Simulation summary

We ran HISS+SOC on Ba4S3Se [Pm-3m, no. 221] (using the Sr4S3Se cell parameters) and found that its computed Eg^dir is 2.711 eV.
When Zn6S3Se2Te [P3m1, no. 156] is calculated with PBEsol, the volume is 22 Å^3/atom.
We ran rVV10 on HfWSSe3 [P3m1, no. 156] (remark: without LO-TO splitting) and found that its highest-frequency Γ mode without LO–TO splitting is 336 cm-1.
We ran r2SCAN+D4 on AlBNP [Pmm2, no. 25] ((010) biaxial strain, ε = -1%) and found that its volume is 11 Å^3/atom.
We ran r²SCAN on PdAgZn [I4mm, no. 107] (remark: without LO-TO splitting) and found that its highest-frequency Γ mode without LO–TO splitting is 194 cm-1.
We ran PBEsol on InGaAl2P4 [P-42m] and found that its lowest q = 0 optical phonon frequency ν_opt (minus sign if imaginary) is 76.88 cm-1, its direction-averaged optical dielectric constant is 9.541, its lattice thermal conductivity (κxx + κyy + κzz)/3 at 300 K is 31.44 W/m-K, its phonon thermal conductivity κph in the plane normal to c at 300 K is 33.52 W/m-K, its κL along the c axis at 300 K is 27.29 W/m-K and its direction-averaged lattice contribution to the thermal conductivity at 300 K with every element isotopically pure is 31.74 W/m-K.
When Na2ScCl5 [P4/mmm] is calculated with r²SCAN, the mass density is 1.891 g/cm3, the mean nearest-neighbor separation is 2.697 Å, the a is 6.977 Å, the unit-cell parameter c is 4.836 Å and the average of the 10 shortest interatomic distances from the Na site is 3.461 Å.
When Au2AgZn [P4mm, no. 99] is calculated with HISS, the computed band gap Eg is 0.0 eV.
When RbKAlF5 [Pmmm, no. 47] is calculated with HSE06, the computed Eg^dir is 8.521 eV.
We ran Stillinger-Weber (force field) on Cd4ZnS3Se2 [Imm2, no. 44] and found that its volume is 25 Å^3/atom.
When InAl2As2P [Pm, no. 6] is calculated with PBEsol, the lowest q = 0 optical phonon frequency ν_opt (minus sign if imaginary) is 51.78 cm-1, the direction-averaged optical dielectric constant is 10.13 and the static refractive index n(0) averaged over directions is 3.182.
When TaRhAgCu [F-43m, no. 216] is calculated with WC, the formation energy per atom is 0.1 eV/atom.
We ran WC on NbCo2Ni [P4/mmm, no. 123] and found that its total magnetic moment per atom is 0.2 Bohr magnetons per atom.
We ran TASK on Pb4GeSn3 [Amm2, no. 38] ((010) biaxial strain, ε = -0.8%) and found that its electronic DOS in a window of about ±0.2 eV centered on the Fermi energy is 0.128 states/eV per atom.
We ran PET-OMat-S (machine-learned potential) on TiIrSi2 [Pmc21] and found that its formation energy per atom is -0.5 eV/atom.
When Sn2AsS [R-3m, no. 166] (-2.4% axial strain in the [11-20] direction) is calculated with r²SCAN, the electronic DOS in a window of about ±0.2 eV centered on the Fermi energy is 0.455 states/eV per atom, the average electron speed at the Fermi level is 7.193 10⁵ m/s and the σ (uniaxial, tension positive) is -1.345 GPa.
When ZrNb3C3 [R3m] (at 4.5 GPa) is calculated with r2SCAN+SOC, the volume is 13 Å^3/atom.
We ran RS-DDH on K2TiTeO6 [Fm-3m] and found that its computed band gap Eg is 3.3 eV.
We ran PBEsol on SrCuTeF [P4/nmm] and found that its computed Eg^dir is 1.429 eV.
When NiTiO3 (R-3) is measured, the ordered moment is 2.3 μB (for Ni, neutron diffraction). When ilmenite NiTiO3 is calculated with AM05+U (remark: not the ground state), the maximum local spin moment is 1.780 μB.
When ZnInGaSe3Te [P1] is calculated with PBEsol+U, the volume is 27 Å^3/atom.
We ran r²SCAN on RbKCa2As2 [P4mm, no. 99] and found that its volume is 34 Å^3/atom.
When SrAgO2 [C2/m, no. 12] is calculated with LDA, the volume is 15 Å^3/atom.
When Ba2OTe [P4/nmm, no. 129] is calculated with r²SCAN (remark: without LO-TO splitting), the highest-frequency Γ mode without LO–TO splitting is 372 cm-1.
We ran r²SCAN on Mg6S5Te [Cm] and found that its electron effective mass is 0.28 m₀.
We ran HSE06 on pyrochlore Lu2Ti2O7 ((001) biaxial strain, ε = +1%) and found that its computed band gap Eg is 4.2 eV.
When LaFe2Ge2 [I4/mmm] is calculated with r2SCAN+SOC, the volume is 17 Å^3/atom.
We ran HSE06 on KLiMgSe2 [I-4m2] and found that its computed Eg^dir is 3.631 eV.
We ran HSE12 on PdAuIn2 [P-3m1, no. 164] ((0001) biaxial strain, ε = -3%) and found that its computed band gap Eg is 0.0 eV.
When antiperovskite Sr3PbO [Pm-3m, no. 221] ((110) biaxial strain, ε = +2%) is calculated with PBEsol, the strain energy is 6.852 meV per atom and the avg. in-plane stress (+ = tension) is 2.007 GPa.
When Zr3SSeTe4 [P3m1] (+1% biaxial strain in the (0001) plane) is calculated with LDA, the volume is 26 Å^3/atom.
We ran r²SCAN on CaMg5P4 [P-3m1, no. 164] and found that its electron effective mass is 0.46 m₀.